Simulation summary

monoclinic Al2Ba3S6(010) slab (C2/c), top layer Ba, then 2 S
functional: r2SCAN+rVV10
direction-averaged surface stress (tensile positive): 0.4 N/m

delafossite ScCuO2(01-15) slab (R-3m), top layer a half layer of Cu, then ScO2, from the bulk band edges
functional: DFT-r2SCAN
valence band maximum below the vacuum level: 4.56 eV